DFT results

## bare Pt(111), reaction Mo(C6H6)2 → C12H11Mo* + H* (by C-H scission), 1.07 nm² cell, gas at 10 Pa
transition-state theory on r²SCAN+rVV10 results
remark: this method missed its lab check on sticking probabilities; crowded by its periodic images; its electronic state is in doubt
log10 of the reverse rate constant in s⁻¹ (250 °C): 3.7
log10 of the reaction probability per collision (250 °C): 0.0

## amorphous HfO2 surface bearing 6.7 OH groups per nm², reaction [C6H6N]* + MoCl5 → Cl* + [C6H6N]MoCl4 at a full inhibitor layer of aniline (bound by aniline + OH* → C6H6N* + H2O; 4.2 per nm²), at a gas pressure of 10 Pa, in a 1.19 nm² simulation cell
transition-state theory on HSE06-D3(BJ)//r²SCAN+rVV10 results
remark: not checked against measurements; from a constrained structure, not a true saddle; one patch of a glass that a learned potential made; with estimated vibrations
log10 of the reverse rate constant in s⁻¹ (400 °C): -0.2
log10 of the reaction probability per collision (400 °C): -4.5

## O-covered TiN(111) (1 ML O in the sites the next N layer would occupy), 1/3 of the O carrying H, reaction O-H* + MoCl5 → O-MoCl4* + HCl, at a gas pressure of 10 Pa, in a 0.93 nm² simulation cell
transition-state theory on r²SCAN+rVV10 results
remark: this method missed its lab check on sticking probabilities; the saddle may be that of another motion
log10 of the reverse rate constant in s⁻¹ (250 °C): 12.6
log10 of the reaction probability per collision (250 °C): 0.0

## amorphous Al2O3 surface bearing 7.2 OH groups per nm², reaction [C2H3O2]* + WCl5 → Cl* + [C2H3O2]WCl4* at a full inhibitor layer of acetic acid (bound by AcOH + OH* → C2H3O2* + H2O; 5.4 per nm²), at a gas pressure of 10 Pa, in a 1.11 nm² simulation cell
transition-state theory on HSE06-D3(BJ)//r²SCAN+rVV10 results
remark: not checked against measurements; from a constrained structure, not a true saddle; one patch of a glass that a learned potential made; other bonds change too; the reference layer relaxed to a lower form; the slab has a lower form; with estimated vibrations
log10 of the reverse rate constant in s⁻¹ (400 °C): 3.0

## clean copper (111) surface, reaction HfCp(NMe2)3 → C11H22HfN3* + H* (by C-H scission; HfCp(NMe2)3 = (cyclopentadienyl)tris(dimethylamido)hafnium) at a full inhibitor layer of butanethiol (bound by BuSH → C4H9S* + ½ H2; 6.1 per nm²), less one molecule per cell,, at a gas pressure of 10 Pa, in a 1.48 nm² simulation cell
transition-state theory on r²SCAN+rVV10 results
remark: not checked against measurements; a product has no bond to the surface, and might desorb; a surface atom is drawn up, over an unknown barrier; an unconfirmed saddle; with estimated vibrations
log10 of the reverse rate constant in s⁻¹ (250 °C): 11.9

## clean tungsten (110) surface, reaction SiH(NMe2)3 → Si(NMe2)3* + H* (SiH(NMe2)3 = tris(dimethylamino)silane) at a full inhibitor layer of (dimethylamino)trimethylsilane (bound by SiMe3(NMe2) → SiC5H14N* + ½ H2; 2.0 per nm²), less one molecule per cell,, at a gas pressure of 10 Pa, in a 1.48 nm² simulation cell
transition-state theory on rev-vdW-DF2//r²SCAN+rVV10 results
remark: not checked against measurements; from a constrained structure, not a true saddle; with estimated vibrations
log10 of the reverse rate constant in s⁻¹ (250 °C): 8.5
log10 of the reaction probability per collision (250 °C): 0.0

## clean ruthenium (0001) surface, reaction Hf(NMe2)4 → C8H23HfN4* + H* (by C-H scission; Hf(NMe2)4 = tetrakis(dimethylamido)hafnium) at a full inhibitor layer of hexamethyldisilazane (bound by SiMe3(NHSiMe3) → Si2C6H18N* + ½ H2; 1.9 per nm²), less one molecule per cell,, at a gas pressure of 10 Pa, in a 1.57 nm² simulation cell
transition-state theory on rev-vdW-DF2//r²SCAN+rVV10 results
remark: not checked against measurements; other bonds change too; with estimated vibrations
log10 of the reverse rate constant in s⁻¹ (250 °C): 4.9
log10 of the reaction probability per collision (250 °C): 0.0

## clean C54-TiSi2(001), reaction Hf(NMe2)4 → C8H23HfN4* + H* (by C-H scission; Hf(NMe2)4 = tetrakis(dimethylamido)hafnium) at a full inhibitor layer of 3-hexyne (bound by hexyne → C6H9* + H*; 2.6 per nm²), at a gas pressure of 10 Pa, in a 1.57 nm² simulation cell
transition-state theory on rev-vdW-DF2//r²SCAN+rVV10 results
remark: not checked against measurements; a product has no bond to the surface, and might desorb; the slab has a lower form; with estimated vibrations
log10 of the reverse rate constant in s⁻¹ (250 °C): 8.8

## amorphous SiO2 with 4.1 OH per nm², carrying the product of O-H* + MoCp2H2 → O-MoH(C5H5)2* + H2, reaction MoH(C5H5)2* + H2 → MoH2(C5H5)2* + H* (with that H on an atom that held the fragment), at a gas pressure of 10 Pa, in a 1.45 nm² simulation cell
transition-state theory on rev-vdW-DF2//r²SCAN+rVV10 results
remark: not checked against measurements; a product has no bond to the surface, and might desorb; an approximate top, which may be no true saddle; one patch of a glass that a learned potential made; other bonds change too; the precursor's own reaction is doubtful; the slab has a lower form
log10 of the reverse rate constant in s⁻¹ (250 °C): 2.1

## clean molybdenum (110) surface, reaction Mo(cht)(CO)3 → Mo(cht)(CO)2* + CO* (Mo(cht)(CO)3 = tricarbonyl(cycloheptatriene)molybdenum) at a full inhibitor layer of trimethoxy(propyl)silane (bound by Si(nPr)(OMe)3 → SiC5H13O2* + CH2O* + ½ H2; 2.0 per nm²), less one molecule per cell,, at a gas pressure of 10 Pa, in a 1.54 nm² simulation cell
transition-state theory on optB88-vdW//r²SCAN+rVV10 results
remark: not checked against measurements; a spectator ligand has slipped on or left its metal; an unconfirmed saddle; the inhibitors move aside, over an unknown barrier; with estimated vibrations
log10 of the reverse rate constant in s⁻¹ (250 °C): 13.0
log10 of the reaction probability per collision (250 °C): 0.0

## amorphous Si3N4 surface with 4.3 NH2 nm⁻² and 4.3 NH nm⁻², reaction C11H19O2* + H2 → Hthd + H* at a full inhibitor layer of 2,2,6,6-tetramethyl-3,5-heptanedione (enol) (bound by Hthd + NH2* → C11H19O2* + NH3; 1.7 per nm²), at a gas pressure of 10 Pa, in a 1.16 nm² simulation cell
transition-state theory on rev-vdW-DF2//r²SCAN+rVV10 results
remark: r2SCAN+rVV10 missed its lab check on layers' densities and losses; crowded by its periodic images; its edge-sharing tetrahedra may be unusually reactive; one patch of a glass that a learned potential made; the slab has a lower form
log10 of the reverse rate constant in s⁻¹ (250 °C): -2.3
log10 of the reaction probability per collision (250 °C): -21.9

## AlN(0001) with 0.75 ML NH2 + 0.25 ML NH3 on the surface Al atoms, reaction N-H* + MoO2Br2 → N-MoO2Br* + HBr, at a gas pressure of 10 Pa, in a 1.00 nm² simulation cell
transition-state theory on rev-vdW-DF2//r²SCAN+rVV10 results
remark: this method missed its lab check on sticking probabilities; the adsorbed by-product has given its proton to another atom; the polar slab has an unscreened field
log10 of the reverse rate constant in s⁻¹ (250 °C): 11.3

## amorphous Si2N2O (1.7 NH2/nm², 3.4 OH/nm², 3.4 NH/nm²), reaction N-H* + GeCl4 → N-GeCl3* + HCl, at a gas pressure of 10 Pa, in a 1.18 nm² simulation cell
transition-state theory on optB88-vdW//r²SCAN+rVV10 results
remark: r2SCAN+rVV10 missed its lab check on sticking probabilities; its edge-sharing tetrahedra may be unusually reactive; one patch of a glass that a learned potential made; the slab has a lower form
log10 of the reverse rate constant in s⁻¹ (250 °C): 7.3
log10 of the reaction probability per collision (250 °C): -4.7